Calculations on hexagonal N2 Sn1 Zr3 (10-10) in P6$_{3}$/mmc, hexagonal with RPBE yield an adsorption energy of N by RPBE of -0.61 eV. Calculations on the (010) surface of CsLaMnSe3 in Cmcm (slab: large) with RPBE yield an adsorption energy of N by RPBE of 1.98 eV. With RPBE, we obtain for monoclinic As4 Sc8 Se3 in C2/m, monoclinic an adsorption energy of N by RPBE of -2.24 eV. With RPBE, we obtain for the (112) surface of tetragonal Mn3Ge in I4/mmm an adsorption energy of N by RPBE of -0.69 eV. With RPBE, we obtain for tetragonal Al2 Cr3 Mn1 (001) in P4mm, tetragonal an adsorption energy of N by RPBE of -1.60 eV. Calculations on the (110) surface of zinc-blende GaSb in F-43m with RPBE (remark: relaxed again to a volume 9% larger than its try's) yield an adsorption energy of N by RPBE of 1.82 eV. Calculations on Cu4Al3 in R-3 with RPBE yield an adsorption energy of N by RPBE of -0.08 eV. With RPBE, we obtain for orthorhombic Ge1 La1 Zn3 in Cmcm, orthorhombic (remark: +0.24 eV on another face) an adsorption energy of N by RPBE of 0.44 eV. Calculations on the (100) surface of InAl4Sb5 in Imm2 with RPBE yield an adsorption energy of N by RPBE of 0.64 eV. Calculations on the (10-10) surface of Sc6CoBi2 in P-62m with RPBE yield an adsorption energy of N by RPBE of -2.79 eV. With RPBE, we obtain for orthorhombic Co1 Fe1 P1 (210) in Pnma, orthorhombic an adsorption energy of N by RPBE of -0.03 eV. With RPBE, we obtain for tetragonal C1 Fe1 Th1 (101) in P4$_{2}$/mmc, tetragonal an adsorption energy of N by RPBE of -1.06 eV.